Calculated properties

EAM (force field) predicts that PdAg (P-6m2) has an energy relative to the CuPt-type phase of 0.740 meV per atom.